First-principles data

Cd5Te4S [R3m] / strained cells' levels (r2SCAN, without spin-orbit coupling) / hole deformation potential Ξ_h 2.3 eV
BaSiP2 [C2/c] / strained cells' levels (r2SCAN, without spin-orbit coupling) / hole deformation potential Ξ_h 1.9 eV
BeSiSb2 [I-42d] / strained cells' levels (r2SCAN, without spin-orbit coupling) / hole deformation potential Ξ_h 2.5 eV
AgZn2InTe4 [I-42m] / strained cells' levels (r2SCAN, without spin-orbit coupling) / hole deformation potential Ξ_h 2.4 eV
Bi4GeTe7 [P-3m1] / strained cells' levels (r2SCAN, without spin-orbit coupling) / hole deformation potential Ξ_h 5.4 eV
Zn4SeS3 [Pmn21] / strained cells' levels (r2SCAN, without spin-orbit coupling) / hole deformation potential Ξ_h 2.2 eV
Sb2SeS2 [R-3m] / strained cells' levels (r2SCAN, without spin-orbit coupling) / hole deformation potential Ξ_h 6.1 eV
LuZnGaO4 [R3m] / strained cells' levels (r2SCAN, without spin-orbit coupling) / hole deformation potential Ξ_h 1.5 eV
chalcopyrite silver aluminum selenide [I-42d] / strained cells' levels (r2SCAN, without spin-orbit coupling) / hole deformation potential Ξ_h 1.5 eV
BaAgTeF [P4/nmm] / strained cells' levels (r2SCAN, without spin-orbit coupling) / hole deformation potential Ξ_h 1.8 eV
chalcopyrite silver gallium selenide [I-42d], temperature: 600, bands: hse06, carriers: holes, doping: 19 / strained cells' levels (r2SCAN, without spin-orbit coupling) / hole deformation potential Ξ_h 2.6 eV
As2Se2S [C2/m] / strained cells' levels (r2SCAN, without spin-orbit coupling) / hole deformation potential Ξ_h 2.3 eV
Cd2ZnTe3 [Cc], temperature: 900, bands: hse06, carriers: holes, doping: 19 / strained cells' levels (r2SCAN, without spin-orbit coupling) / hole deformation potential Ξ_h 2.1 eV
Te2Se3Br [P-1] / strained cells' levels (r2SCAN, without spin-orbit coupling) / hole deformation potential Ξ_h 1.2 eV
LiNbO3-type zinc metatitanate [R3c] / strained cells' levels (r2SCAN, without spin-orbit coupling) / hole deformation potential Ξ_h 1.0 eV
Sr4PdO6 [R-3c] / strained cells' levels (r2SCAN, without spin-orbit coupling) / hole deformation potential Ξ_h 1.1 eV
ordered CdSnSb0.5P1.5 [C2] / strained cells' levels (r2SCAN, without spin-orbit coupling) / hole deformation potential Ξ_h 1.3 eV
Ag2CdGeS4 [Pmn21] / strained cells' levels (r2SCAN, without spin-orbit coupling) / hole deformation potential Ξ_h 2.5 eV
Ag2MgSiTe4 [I-42m] / strained cells' levels (r2SCAN, without spin-orbit coupling) / hole deformation potential Ξ_h 1.7 eV
Sr2SiS4 [P21/m] / strained cells' levels (r2SCAN, without spin-orbit coupling) / hole deformation potential Ξ_h 2.3 eV
AgZn2GaSe4 [I-42m] / strained cells' levels (r2SCAN, without spin-orbit coupling) / hole deformation potential Ξ_h 2.1 eV
Sr3P4 [Fdd2], temperature: 900, bands: hse06, carriers: holes, doping: 19 / strained cells' levels (r2SCAN, without spin-orbit coupling) / hole deformation potential Ξ_h 1.9 eV
chalcopyrite cadmium germanium phosphide / strained cells' levels (r2SCAN, without spin-orbit coupling) / hole deformation potential Ξ_h 1.1 eV
defect chalcopyrite zinc thiogallate / strained cells' levels (r2SCAN, without spin-orbit coupling) / hole deformation potential Ξ_h 1.4 eV
Mg3SeS2 [Cc] / strained cells' levels (r2SCAN, without spin-orbit coupling) / hole deformation potential Ξ_h 2.4 eV
ZrSnTe4 [Cmc21] / strained cells' levels (r2SCAN, without spin-orbit coupling) / hole deformation potential Ξ_h 1.1 eV
NaBeAs [P63/mmc] / strained cells' levels (r2SCAN, without spin-orbit coupling) / hole deformation potential Ξ_h 3.2 eV
Sr3In2P4 [Pnnm] / strained cells' levels (r2SCAN, without spin-orbit coupling) / hole deformation potential Ξ_h 2.4 eV
ZnGaPS [R3m] / strained cells' levels (r2SCAN, without spin-orbit coupling) / hole deformation potential Ξ_h 2.8 eV
indium monotelluride [P63/mmc] / strained cells' levels (r2SCAN, without spin-orbit coupling) / hole deformation potential Ξ_h 2.5 eV
GeSiO3 [R-3] / strained cells' levels (r2SCAN, without spin-orbit coupling) / hole deformation potential Ξ_h 4.3 eV
SiTeS [P21/c] / strained cells' levels (r2SCAN, without spin-orbit coupling) / hole deformation potential Ξ_h 0.9 eV